Simulation summary

At the DD-PBE0 level, the O-site Cl dopant in amorphous InGaZnO (In/Ga/Zn = 3/1/1) (local environment of the original O: three Zn–O bonds (1.96, 2.06, 2.14 Å), one In–O bond (2.08 Å)) (remark: a learned potential made the glass; not checked against measurements; one site in one model) shows a Fermi level, counted upwards from the conduction band minimum, at which the ion takes two electrons and parts into a neutral O vacancy and a distant ion (charge +1) of 0.47 eV.
According to PBEsol ΔSCF on r²SCAN+rVV10 geometries, a surface O atom (bonded to Ga and In, and to Ga of the adsorbate; 0.4 Å below the adsorbate-free surface's top heavy atom; one of 2 alike) beside the adsorbed product of the step O-H* + O-GaEt2* → (O)2GaEt* + C2H6 (earlier: GaEt3 binds at O-H and loses Et as C2H6) on amorphous InGaZnO₄ with a surface OH density of 6.9 nm⁻² (surface coverage 0.86 nm⁻²) (remark: its lab check passed, but had no case like this; one small patch, and a learned potential made the glass; the surface is metastable, as it has a lower form; the product may have lower forms) has an O 1s core ionization energy (relative to the vacuum level of the surface with no adsorbate, calibrated using one experimental peak) of 535.34 eV and an O 1s BE shift from the substrate signal of 0.69 eV.
According to HSE, Hf replacing Al near the interface of an amorphous HfO₂ layer on amorphous Al₂O₃ (1.1 Å into the amorphous Al2O3 from interface 1, at a site bonded to 5 O, Fermi level at the VBM of amorphous HfO2, against hcp Hf and fcc Al) (remark: one site in one model; not converged with the cell's size; a hybrid's energy for a metal is a doubtful reference; not checked against measurements) has an E_form(q = -1) of 5.30 eV.
At the harmonic transition-state theory on r²SCAN+rVV10//rev-vdW-DF2 level, the reaction Co(acac)3* → Co(CH3C(O)CC(CH3)O)(acac)2* + H* on Co/Si-terminated CoSi2(110) (acac: acetylacetonate) (remark: the same calculation in rev-vdW-DF2 missed its lab check on barriers) shows a log₁₀ of the forward rate constant kf (s⁻¹) at 200 °C of 7.4, a log₁₀ of the forward rate constant kf (s⁻¹) at 300 °C of 8.4, a log₁₀ of the forward rate constant kf (s⁻¹) at 400 °C of 9.2, a common logarithm of the rate constant of the back reaction in s⁻¹ per site, at 300 °C and unit coverages of -5.6 and a log10 of the probability of reaction per surface impingement from the gas at 300 °C of 0.0.
According to PBEsol ΔSCF on r²SCAN+rVV10 geometries, a Ta atom (in a molecule with no bond to the surface; bonded to 5 N) of intact adsorbed Ta(NMe2)5 on hydroxylated α-cristobalite SiO₂(101) (single silanols, 4.9 OH/nm²) (surface coverage 0.61 nm⁻²) (remark: not checked against measurements; at best metastable, as a reacted form is lower; less sure for a transition metal in a compound) has a ΔEB(Ta 4f7/2) relative to Ta bonded to 5 N in gas-phase PDMAT of 0.01 eV.
According to DD-PBE0 on HSE06 geometries, the indium vacancy adjacent to nitrogen replacing oxygen (V(In)–N(O)) in cubic indium sesquioxide (Q = 0, S = 1, In site, CN 6, avg. d(In–O) = 2.19 Å, ~C1) (remark: such values missed their lab check; not corrected for spin contamination) has a spin-spin contribution to the zero-field splitting D of 32886 MHz and a magnitude of the spin-spin contribution to the fine-structure parameter E of 355 MHz.
According to HSE06 ΔSCF on r²SCAN+rVV10 geometries, an F atom (in F5W; bonded to W; F-W 1.88 Å) of the adsorbed product of the step WF6 → WF5* + F* on bare (110) face of InP (surface coverage 0.68 nm⁻²) (remark: not checked against measurements; the product may have lower forms; less sure, as electrons probably drifted into a level that the hole pulls down) has a F 1s core-level shift (CLS) from the line of F bound to W in gas-phase WF₆ of -4.18 eV.
According to LAK on r²SCAN geometries, an O atom (bonded to 2 In and 2 Zn; 3.65 Å from the defect) at an O vacancy holding one H (charge +1; as H on metal; the missing O was bonded to 4 Zn; nearest metals Zn at 1.9 Å, Zn at 1.9 Å, Zn at 2.4 Å, Zn at 3.1 Å and Zn at 3.2 Å) in amorphous oxide of In and Zn in the atomic ratio 1:2 (remark: such values missed their lab check; a learned potential made the glass; the sign means little, as η is near 1) has an oxygen-17 quadrupolar coupling C_Q of 2.00 MHz.